Task: estimate the DFT (r2SCAN) result for ordered Mg0.5Zn0.5O (110) in Cmmm.
Answer: E_vac − E_VBM 6.36 eV

Task: estimate the r2SCAN+U result for the (110) face of sodium cuprate(III) in Cmcm.
Answer: E_vac − E_VBM 4.98 eV

Task: estimate the DFT (r2SCAN) result for BaMg2Bi2 (01-11) in P-3m1.
Answer: E_vac − E_VBM 3.81 eV

Task: estimate the r2SCAN+rVV10 result for the (110) surface of HgCd2SeS2 in Cmc21.
Answer: E_vac − E_VBM 6.08 eV

Q: What does DFT (r2SCAN) give for HfW2O6 (100) in Pnma?
A: The E_vac − E_VBM is 4.31 eV.

Task: estimate the r2SCAN+rVV10 result for BaPb2TeSe2 (01-12) in P-3m1.
Answer: E_vac − E_VBM 4.53 eV

Task: estimate the DFT (r2SCAN) result for the (510) surface of Al5AsP4 in Cmc21.
Answer: E_vac − E_VBM 5.83 eV

Task: estimate the DFT (r2SCAN) result for B5C2N5 (001) in P2/c.
Answer: E_vac − E_VBM 4.80 eV

Q: What does DFT (r2SCAN) give for the (11-20) surface of Pb2AlNbO6 in Fm-3m?
A: The E_vac − E_VBM is 6.28 eV.

Q: What does r2SCAN+rVV10 give for MgGa2SeS3 (001) in Pnma?
A: The E_vac − E_VBM is 6.28 eV.

Q: What does DFT (r2SCAN) give for the (112) surface of ZnTiN2 in P-4m2?
A: The E_vac − E_VBM is 4.39 eV.

Q: What does DFT (r2SCAN) give for CeThO4 (01-12) in R-3m?
A: The E_vac − E_VBM is 6.25 eV.

Task: estimate the DFT (r2SCAN) result for TiSi2O6 (112) in C2/c.
Answer: E_vac − E_VBM 7.88 eV

Task: estimate the DFT (r2SCAN) result for BaLa2O4 (10-1) in P21/m.
Answer: E_vac − E_VBM 3.57 eV

Q: What does DFT (r2SCAN) give for Cs3LiCu2Te2S (010) in Cmcm?
A: The E_vac − E_VBM is 3.51 eV.

Q: What does r2SCAN+rVV10 give for the (0001) surface of CdI2-type GeI2 in P-3m1?
A: The E_vac − E_VBM is 5.99 eV.